Sr<sub>4</sub>IrO<sub>6</sub> [R-3c], Nb substituting for Ir, 1 in 4
functional: r2SCAN meta-GGA
lattice constant a: 9.772 Å
lattice constant c: 11.91 Å
mean distance from the doped site to its 6 nearest neighbours: 2.009 Å
change in volume per atom: 0.967 %

AgCu<sub>2</sub>GaS<sub>4</sub> [I-42m]
functional: PBEsol+DMFT
largest lasting moment of a d shell in the paramagnet: 0.027 μB
largest instantaneous moment of a d shell: 0.454 μB

ZnTiO3 [Cmc21], (010) surface, 13.7 Å film
functional: r2SCAN+rVV10
electron affinity: 3.79 eV

SrCF [C2/m], (010) surface, 6.1 Å film
functional: vdW-DF3-opt1
remark: doubtful: it includes the strain energy of another functional's geometry
surface energy: 0.80 J/m2

Np<sub>4</sub>AsP<sub>3</sub> [Im-3m]
functional: DFT (PBEsol)
density: 12.28 g/cm³
mean distance to the nearest neighbour: 2.905 Å
lattice constant a: 6.708 Å
mean distance from As to its 8 nearest neighbours: 2.905 Å
mean distance from P to its 8 nearest neighbours: 2.905 Å

Ga2Al5As7 [R3m], neutral As vacancy (site 2 of 7), 42-atom cell, from the pure elements
functional: r2SCAN meta-GGA
formation energy: 3.78 eV

CaWO4 [C2/c], Sb substituting for W, 1 in 4
functional: rSCAN
net spin moment of the cell: 1 μB
largest spin moment on one atom: 0.207 μB

Ag<sub>3</sub>PTe<sub>4</sub> [Pmn2<sub>1</sub>]
functional: r2SCAN meta-GGA
remark: doubtful: the gap is so narrow that the bands may be crossed or inverted
calculated band gap: 0.14 eV

SrTiO<sub>3</sub> (11-20) [R-3], 10.7 Å film
functional: HISS
electron affinity: 1.32 eV
expt.: SrTiO3 (perovskite, Pm-3m): electron affinity = 4.1 eV

SnTiNb<sub>2</sub>S<sub>8</sub> [Cm], two-dimensional crystal, 2 layers
functional: rVV10
density of states within about 0.2 eV of the Fermi level: 0.433 states/eV per atom

Pt5PdSe12 [C2/m], Br substituting for Se (site 4 of 4), 1 in 24
functional: vdW-DF
remark: doubtful: it includes the strain energy of another functional's geometry
substitution energy: -0.07 eV

CoCu<sub>3</sub>In<sub>6</sub> [P3m1]
functional: r2SCAN+rVV10
density of states within about 0.4 eV of the Fermi level: 0.284 states/eV per atom

TiAu<sub>3</sub>Zn<sub>2</sub> [P4/mmm], Li substituting for Zn, 1 in 8
functional: PET-OMat-S (machine-learned potential)
substitution energy: -0.79 eV

Hf2CSi [P63/mmc], (11-20) surface, 6.5 Å film
functional: HSE06 hybrid DFT
remark: doubtful
density of states within about 0.2 eV of the Fermi level: 0.496 states/eV per atom

MgScCo<sub>4</sub>B<sub>4</sub> [P4/mmm], Ag substituting for Mg, 1 in 4
functional: r2SCAN meta-GGA
lattice constant a: 3.460 Å
lattice constant c: 8.240 Å
mean distance from the doped site to its 16 nearest neighbours: 2.657 Å
change in volume per atom: -0.019 %

LaSc2Ga4 [Immm]
functional: WC
remark: doubtful: it includes the strain energy of another functional's geometry
formation energy: -0.63 eV/atom

Hf<sub>5</sub>Co<sub>4</sub>Zn [P4/mmm]
functional: DFT (PBEsol)
density of states within about 0.2 eV of the Fermi level: 0.827 states/eV per atom
spin polarisation near the Fermi level: -8.71 %
shear modulus (Hill average): 50.81 GPa
Young's modulus (Hill average): 137.3 GPa
elastic constant C11: 225.9 GPa
elastic constant C12: 139.7 GPa

In5Al3As8 [P222], neutral Al-on-In antisite (site 4 of 4), 32-atom cell, from the pure elements
functional: r2SCAN+D3(BJ)
formation energy: -0.35 eV

Cd<sub>4</sub>Zn<sub>2</sub>S<sub>3</sub>Te<sub>3</sub> [P3m1], In substituting for Cd (site 2 of 4), 1 in 12
functional: HSE06 hybrid DFT
remark: doubtful: it includes the strain energy of another functional's geometry
substitution energy: 1.14 eV

TiV<sub>3</sub>C<sub>2</sub>P<sub>2</sub> [P3m1]
functional: HSE06 hybrid DFT
calculated band gap: 0.00 eV

KLiZnTe<sub>2</sub> (100) [C2/m], 12.0 Å film
functional: DFT-LDA
electron affinity: 2.62 eV

SrPdZnGe<sub>2</sub> [I-4m2]
functional: MACE-MPA-0 (machine-learned potential)
lowest optical phonon at the zone centre (negative if imaginary): 19.81 cm⁻¹

Ca<sub>3</sub>Au<sub>2</sub>Zn<sub>2</sub>Sb<sub>4</sub> [P-3m1], Mg substituting for Ca (12-fold site), 1 in 9
functional: DFT (PBEsol)
density of states within about 0.4 eV of the Fermi level: 0.166 states/eV per atom

La2Ni3Zn5 [P-4m2], neutral Ni vacancy (4-fold site), 30-atom cell
functional: r2SCAN meta-GGA
mean outward shift of the defect site's first shell of neighbours: 0.059 Å
largest shift of a host atom: 0.128 Å